DFT results

We ran DFT (r2SCAN) on MgPdCu (Cm) and found that its enthalpy of formation is -0.4 eV atom⁻¹.

We ran r²SCAN+rVV10 on C10H12BrNO2 (P21) and found that its enthalpy of formation is -0.2 eV atom⁻¹.